First-principles data

NbCrSr2O6 (Fm-3m, No. 225) | WC (remark: not the ground state) | magnetization M: 0.30 μB/atom